When neutral interstitial C in rhombohedral CaGe₂MgSi₂ (#160) (24-atom cell) is calculated with DFT-LDA, the density of states within about 0.4 eV of the Fermi level is 0.188 states/eV per atom.
When Ga substituting for Ti in TiPtS4 (P-3m1) (1 in 4) is calculated with GFN1-xTB (tight binding), the density of states within about 0.4 eV of the Fermi level is 0.432 states/eV per atom.
We ran DFT-LDA on orthorhombic C₃Ge₂Sn₃ (#35) and found that its density of states within about 0.4 eV of the Fermi level is 0.319 states/eV per atom.
We ran vdW-DF-C09 on 1T-Se₂Ti (#164) and found that its density of states within about 0.4 eV of the Fermi level is 0.303 states/eV per atom.
We ran GGA-PBE on neutral W on the Ta site in orthorhombic N₂TaW (#25) (32-atom cell) and found that its density of states within about 0.4 eV of the Fermi level is 0.406 states/eV per atom.
We ran GGA-PBE on an In atom occupying a Sn lattice site (next to 2 Pb and 2 Sn) in orthorhombic PbSiSn₂ (#25) (25% In) and found that its density of states within about 0.4 eV of the Fermi level is 0.263 states/eV per atom.
We ran r²SCAN on orthorhombic PVZr (#62) and found that its density of states within about 0.4 eV of the Fermi level is 0.449 states/eV per atom.
We ran GGA-PBEsol on the neutral C vacancy (next to 2 Mo, 3 Ta and 1 W) in orthorhombic C₄MoTa₂W (#38) (24-atom cell) and found that its density of states within about 0.4 eV of the Fermi level is 0.473 states/eV per atom.
When orthorhombic C₃Ge₄Si₇ (#44) is calculated with GGA-PBEsol, the density of states within about 0.4 eV of the Fermi level is 0.121 states/eV per atom.
When hexagonal ReB2 (P63/mmc) is calculated with SCAN, the density of states within about 0.4 eV of the Fermi level is 0.206 states/eV per atom.
We ran MS2 on Ga substituting for Si in Ti2Pt2GeSi (Pmn21) (1 in 4) and found that its density of states within about 0.4 eV of the Fermi level is 0.492 states/eV per atom.
We ran GGA-PBEsol on an Ag atom occupying a Cu lattice site (site 2 of 2) in orthorhombic Cu₃Ni₃Sn₂ (#25) (1 in 12) and found that its density of states within about 0.4 eV of the Fermi level is 0.527 states/eV per atom.